{"compound": "Li3P7", "space_group": "P212121", "system": "Si atom occupying a P lattice site, site at 0.03 0.94 0.57, multiplicity 4, Wyckoff letter a", "method": "r2SCAN with HSE06 band edges", "remark": "further charges may be stable", "number of unpaired electrons in the 0 charge state": 1, "number of unpaired electrons in the -1 charge state": 0.00}
{"compound": "Cu2MgSiS4", "space_group": "I-42m", "system": "Al atom occupying a Mg lattice site", "method": "r2SCAN with HSE06 band edges", "remark": "further charges may be stable", "number of unpaired electrons in the +1 charge state": 0.00, "number of unpaired electrons in the 0 charge state": 1}
{"compound": "CuMg2GaS4", "space_group": "I-42m", "system": "F on S's site", "method": "r2SCAN with HSE06 band edges", "number of unpaired electrons in the +1 charge state": 0.00, "number of unpaired electrons in the 0 charge state": 1, "number of unpaired electrons in the -1 charge state": 0.00}
{"compound": "B", "space_group": "Pnnm", "system": "B vacancy, site 4g at 0.33 0.98 0", "method": "r2SCAN with HSE06 band edges", "number of unpaired electrons in the +1 charge state": 0.00, "number of unpaired electrons in the 0 charge state": 1, "number of unpaired electrons in the -1 charge state": 0.00}
{"compound": "HgCdO2", "space_group": "R-3m", "system": "Cd self-interstitial", "method": "r2SCAN with HSE06 band edges", "remark": "further charges may be stable", "number of unpaired electrons in the +2 charge state": 0.00, "number of unpaired electrons in the +1 charge state": 1}
{"compound": "CaO", "system": "O vacancy", "method": "r2SCAN with HSE06 band edges", "remark": "further charges may be stable", "number of unpaired electrons in the +2 charge state": 0.00, "number of unpaired electrons in the +1 charge state": 1, "number of unpaired electrons in the 0 charge state": 0.00}
{"compound": "smithsonite (ZnCO3)", "space_group": "R-3c", "system": "O vacancy", "method": "r2SCAN with HSE06 band edges", "number of unpaired electrons in the +2 charge state": 0.00, "number of unpaired electrons in the +1 charge state": 1, "number of unpaired electrons in the 0 charge state": 0.00, "number of unpaired electrons in the -1 charge state": 1, "number of unpaired electrons in the -2 charge state": 0.00}
{"compound": "pyrochlore La2Hf2O7", "space_group": "Fd-3m", "system": "interstitial La", "method": "r2SCAN with HSE06 band edges", "remark": "further charges may be stable", "number of unpaired electrons in the +3 charge state": 0.00, "number of unpaired electrons in the +2 charge state": 1, "number of unpaired electrons in the +1 charge state": 2}
{"compound": "h-BN", "space_group": "P63/mmc", "system": "Ba atom occupying a B lattice site", "method": "r2SCAN+rVV10 with HSE06 band edges", "number of unpaired electrons in the +1 charge state": 2, "number of unpaired electrons in the 0 charge state": 1, "number of unpaired electrons in the -1 charge state": 0.00}
{"compound": "SrAl2Sb2O7", "space_group": "R32", "system": "F atom occupying an O lattice site, on the 3b lattice site at 0, 0, 0.5", "method": "r2SCAN with HSE06 band edges", "remark": "further charges may be stable", "number of unpaired electrons in the +1 charge state": 0.00, "number of unpaired electrons in the 0 charge state": 1}
{"compound": "CuPt-ordered InGaP2", "space_group": "R3m", "system": "interstitial Ga", "method": "r2SCAN with HSE06 band edges", "remark": "further charges may be stable", "number of unpaired electrons in the +3 charge state": 0.00, "number of unpaired electrons in the +2 charge state": 1, "number of unpaired electrons in the +1 charge state": 0.00}
{"compound": "antiperovskite Mg3BiN", "system": "N vacancy", "method": "r2SCAN with HSE06 band edges", "remark": "further charges may be stable", "number of unpaired electrons in the +2 charge state": 1, "number of unpaired electrons in the +1 charge state": 0.00}
{"compound": "ferroelectric LiNbO3", "space_group": "R3c", "system": "Co on Li's site", "method": "r2SCAN with HSE06 band edges", "remark": "further charges may be stable", "number of unpaired electrons in the +4 charge state": 2, "number of unpaired electrons in the +3 charge state": 1, "number of unpaired electrons in the +2 charge state": 0.00, "number of unpaired electrons in the +1 charge state": 3, "number of unpaired electrons in the 0 charge state": 2}
{"compound": "gamma-TeO2", "space_group": "P212121", "system": "Cu at an interstitial site", "method": "r2SCAN with HSE06 band edges", "number of unpaired electrons in the +3 charge state": 0.00, "number of unpaired electrons in the +2 charge state": 1, "number of unpaired electrons in the +1 charge state": 0.00, "number of unpaired electrons in the -1 charge state": 0.00}
{"compound": "Al2CS", "space_group": "I-42d", "system": "C vacancy", "method": "r2SCAN with HSE06 band edges", "remark": "further charges may be stable", "number of unpaired electrons in the +2 charge state": 0.00, "number of unpaired electrons in the +1 charge state": 1, "number of unpaired electrons in the 0 charge state": 0.00}
{"compound": "BiCuPtS3", "space_group": "P212121", "system": "Pt on Bi's site", "method": "r2SCAN with HSE06 band edges", "remark": "further charges may be stable", "number of unpaired electrons in the 0 charge state": 1, "number of unpaired electrons in the -1 charge state": 0.00}
{"compound": "SrTiSiO5", "space_group": "C2/c", "system": "H at an interstitial site", "method": "r2SCAN with HSE06 band edges", "remark": "further charges may be stable", "number of unpaired electrons in the +1 charge state": 0.00, "number of unpaired electrons in the 0 charge state": 1}
{"compound": "schafarzikite-type MgSb2O4", "system": "Sb self-interstitial", "method": "r2SCAN with HSE06 band edges", "remark": "further charges may be stable", "number of unpaired electrons in the +3 charge state": 0.00, "number of unpaired electrons in the +2 charge state": 1, "number of unpaired electrons in the +1 charge state": 0.00, "number of unpaired electrons in the 0 charge state": 1, "number of unpaired electrons in the -1 charge state": 0.00}
{"compound": "K2TiO3", "space_group": "Cmcm", "system": "K self-interstitial", "method": "r2SCAN with HSE06 band edges", "remark": "further charges may be stable", "number of unpaired electrons in the +1 charge state": 0.00, "number of unpaired electrons in the 0 charge state": 1}
{"compound": "B-Ta2O5", "space_group": "C2/c", "system": "interstitial Ru", "method": "r2SCAN with HSE06 band edges", "remark": "further charges may be stable", "number of unpaired electrons in the +4 charge state": 2, "number of unpaired electrons in the +3 charge state": 1, "number of unpaired electrons in the +2 charge state": 0.00, "number of unpaired electrons in the +1 charge state": 1, "number of unpaired electrons in the 0 charge state": 0.00}
{"compound": "CaMgP2O7", "space_group": "P-1", "system": "Mg vacancy", "method": "r2SCAN with HSE06 band edges", "number of unpaired electrons in the +2 charge state": 0.00, "number of unpaired electrons in the +1 charge state": 1, "number of unpaired electrons in the 0 charge state": 0.00, "number of unpaired electrons in the -1 charge state": 1, "number of unpaired electrons in the -2 charge state": 0.00}
{"compound": "Ti2Ni2GaSb", "space_group": "I-42d", "system": "Sb vacancy", "method": "r2SCAN with HSE06 band edges", "remark": "further charges may be stable", "number of unpaired electrons in the +1 charge state": 0.00, "number of unpaired electrons in the 0 charge state": 1}
{"compound": "rock-salt ScN", "space_group": "Fm-3m", "system": "Fe on Sc's site", "method": "r2SCAN with HSE06 band edges", "number of unpaired electrons in the +2 charge state": 3, "number of unpaired electrons in the +1 charge state": 4, "number of unpaired electrons in the 0 charge state": 5}
{"compound": "Mg6ZrO8", "space_group": "Fm-3m", "system": "F atom occupying an O lattice site, crystallographic site 24e, x/a = 0.24, y/b = 0, z/c = 0", "method": "r2SCAN with HSE06 band edges", "remark": "further charges may be stable; The perfect crystal gains by a distortion that a defect or a carrier set off in another calculation, so it is probably unstable at 0 K, and these numbers are for the undistorted form", "number of unpaired electrons in the +1 charge state": 0.00, "number of unpaired electrons in the 0 charge state": 1}